DFT results

interstitial H near the pseudomorphic Al0.25Ga0.75N/GaN(0001) interface, 5.0 Å into the Al0.25Ga0.75N from interface 1, the Ga face, (0001), of GaN against Al0.25Ga0.75N, bonded to 1 Ga + 1 N at charge +1, bonded to 1 Al + 2 Ga at charge -1; HISS (remark: one site in one model; the same calculation in HSE06 missed its lab check); effective correlation energy U (charge 0) -1.91 eV
gaseous Si(GeH3)(OMe)3⁻, doublet, anion of: (germyl)trimethoxysilane; ωB97X-D3(BJ) (remark: the ion is at best metastable); Hirshfeld charge on the Si atom 0.26 e; Hirshfeld charge on the germyl ligand -0.45 e; least positive Hirshfeld charge on one methoxo ligand -0.30 e; most positive Hirshfeld charge on one methoxo ligand -0.25 e; Hirshfeld spin population on the Si atom 0.39; Hirshfeld spin population on the germyl ligand 0.42